Computed values

With BEEF-vdW on rescaled rev-vdW-DF2 geometries, we obtain for a single oxygen atom substituted into the copper lattice 4.1 Å beneath the (111) face (O relaxes off the site) (remark: the same calculation in rev-vdW-DF2 missed its lab check on pure metals) a substitution energy (O taken from gaseous H2O minus H2, Cu returned to solid Cu) of 2.54 eV.

With rev-vdW-DF2, we obtain for a single phosphorus atom substituted into the tungsten lattice 3.1 Å beneath the (100) face (remark: this method missed its lab check on pure metals) a substitution energy (P taken from gaseous PH3 minus 3/2 H2, W returned to solid W) of 0.79 eV and a segregation energy (from the like site 4.6 Å deep, negative if this site is favored) of -0.61 eV.

With BEEF-vdW on rescaled rev-vdW-DF2 geometries, we obtain for Si-terminated TaSi2(10-12) with one Si atom in the surface plane replaced by Ni (Ni relaxes off the site) (remark: the same calculation in rev-vdW-DF2 missed its lab check on pure metals) a substitution energy (Ni taken from ferromagnetic solid Ni, Si returned to solid Si) of 1.29 eV and a segregation energy (from the like site 4.2 Å deep, negative if this site is favored) of 0.27 eV.

With r2SCAN+rVV10 on rescaled rev-vdW-DF2 geometries, we obtain for a single magnesium atom substituted into the iridium lattice 1.8 Å beneath the (100) face (remark: the same calculation in rev-vdW-DF2 missed its lab check on pure metals; the real surface reconstructs, unlike this one) a substitution energy (Mg taken from solid Mg, Ir returned to solid Ir) of -0.78 eV and a segregation energy (from the like site 3.8 Å deep, negative if this site is favored) of -0.11 eV.

With RPBE on rescaled rev-vdW-DF2 geometries, we obtain for Cu in place of one Si atom 0.4 Å below the Si-terminated NbSi2(10-12) surface (remark: the same calculation in rev-vdW-DF2 missed its lab check on pure metals) a substitution energy (Cu taken from solid Cu, Si returned to solid Si) of 1.19 eV and a segregation energy (from the like site 4.1 Å deep, negative if this site is favored) of -0.29 eV.

With r2SCAN+rVV10 on rescaled rev-vdW-DF2 geometries, we obtain for one rhodium atom incorporated on the nickel sublattice of NiAl at 0.2 Å below the Al/Ni-terminated (110) face (remark: the same calculation in rev-vdW-DF2 missed its lab check on pure metals) a substitution energy (Rh taken from solid Rh, Ni returned to ferromagnetic solid Ni) of -0.84 eV and a segregation energy (from the like site 4.2 Å deep, negative if this site is favored) of -0.13 eV.

With RPBE on rescaled rev-vdW-DF2 geometries, we obtain for Pt in place of one Ti atom 4.0 Å below the Al-terminated Al3Ti(110) surface (remark: the same calculation in rev-vdW-DF2 missed its lab check on pure metals) a substitution energy (Pt taken from solid Pt, Ti returned to solid Ti) of -0.38 eV.

With r2SCAN+rVV10 on rescaled rev-vdW-DF2 geometries, we obtain for O in place of one Si atom 3.3 Å below the Ni/Si-terminated NiSi(010) surface (axes b < a < c, O relaxes off the site) (remark: the same calculation in rev-vdW-DF2 missed its lab check on pure metals) a substitution energy (O taken from gaseous H2O minus H2, Si returned to solid Si) of 3.04 eV and a segregation energy (from the like site 5.0 Å deep, negative if this site is favored) of -0.13 eV.